DFT results

## Cl6HfKRb (I-4, tetragonal)
LAK results
electron effective mass m*: 2.00 m_0

## GaTe2Tl (Ama2, orthorhombic)
DFT (LDA) results
electron effective mass m*: 0.47 m_0

## AgCa2Cl6Li (R3, rhombohedral)
DFT (LDA) results
electron effective mass m*: 0.46 m_0

## ClFH8N2 (F-43m, cubic)
BEEF-vdW results
electron effective mass m*: 0.48 m_0

## C20H20S2 (P-1, triclinic), at p = 1 GPa
r2SCAN+D3(BJ) results
electron effective mass m*: 2.27 m_0

## BrPPbSr (R3m, rhombohedral), uniaxial strain ∥ [1-100]: +0.5%
vdW-DF-cx results
electron effective mass m*: 0.28 m_0

## HfKO6TiY (F-43m, cubic)
DFT-PBEsol results
electron effective mass m*: 0.50 m_0

## ordered MgHf0.5Zr0.5N2 (P2/m, monoclinic)
MGGAC results
remark: doubtful
electron effective mass m*: 0.38 m_0